Computed values

pristine Si(100) in the p(2×2) buckled-dimer reconstruction after an uptake of 0.8 HBr nm⁻², recoil ejection of SiBr from the surface, kick along the outward normal to the group SiBr as a whole, which has 3 Si-Si bonds to the surface and whose Si lies 2.09 Å below the highest atom, 1.18 nm² cell at 0 K, one trajectory after a recoil of 17.86 eV
functional: r2SCAN molecular dynamics
vertical displacement of SiBr at 9.28 fs: 0.52 angstrom
vertical displacement of SiBr at 18.97 fs: 1.04 angstrom
vertical displacement of SiBr at 28.92 fs: 1.53 angstrom
vertical displacement of SiBr at 39.22 fs: 2.01 angstrom
vertical displacement of SiBr at 51.72 fs: 2.56 angstrom
vertical displacement of SiBr at 62.96 fs: 3.04 angstrom